{"formula": "amorphous MoO3 with 4.1 OH per nm² (a model of molybdenum's native oxide), carrying the product of O-H* + Ru(EtCp)2 → O-Ru(EtCp)* + EtCpH", "case": "H2 adsorbed, 1.46 nm² cell", "xc": "r2SCAN+rVV10", "remark": "one patch of a glass that a learned potential made; the reference surface relaxed to a lower form", "shortest hydrogen–oxygen distance, from the molecule to the surface [Å]": 2.86, "Bader net charge of the adsorbate [e]": 0.01}
{"formula": "amorphous SiO2 with 4.1 OH per nm² after the reaction O-H* + CoCp(CO)2 → O-Co(CO)2* + CpH", "case": "H2 adsorbed, 1.45 nm² cell", "xc": "r2SCAN+rVV10", "remark": "one patch of a glass that a learned potential made; the precursor's own reaction is doubtful; the slab has a lower form", "shortest hydrogen–oxygen distance, from the molecule to the surface [Å]": 2.82, "Bader net charge of the adsorbate [e]": 0.00}
{"formula": "amorphous WO3 with 4.1 OH per nm² (a model of tungsten's native oxide), carrying the product of MoF6 → MoF5* + F*", "case": "H2 adsorbed, 1.46 nm² cell", "xc": "r2SCAN+rVV10", "remark": "one patch of a glass that a learned potential made; the precursor's own reaction is doubtful", "shortest hydrogen–oxygen distance, from the molecule to the surface [Å]": 2.54, "Bader net charge of the adsorbate [e]": 0.01}
{"formula": "Ru(0001) surface covered by disordered RuO2 with 3.8 OH/nm² (Ru native-oxide model)", "case": "bis(ethylcyclopentadienyl)ruthenium adsorbed on a full inhibitor layer of acetic acid (bound by AcOH + OH* → C2H3O2* + H2O; 3.8 per nm²), 1.57 nm² cell", "xc": "r2SCAN+rVV10", "remark": "one patch of a glass that a learned potential made", "shortest hydrogen–oxygen distance, from the molecule to the surface [Å]": 2.31, "h(Ru) of the precursor above the uppermost heavy atom of the unperturbed layer [Å]": -0.3, "Bader net charge of the adsorbate [e]": 0.18}
{"formula": "hydroxylated monoclinic ZrO2(-111), with 4.5 bridging OH per nm², carrying the product of O-H* + RuCpEt(CO)2 → O-RuEt(CO)2* + CpH", "case": "H2 adsorbed, 1.33 nm² cell", "xc": "r2SCAN+rVV10", "remark": "the reference surface relaxed to a lower form", "shortest hydrogen–oxygen distance, from the molecule to the surface [Å]": 2.77, "Bader net charge of the adsorbate [e]": 0.00}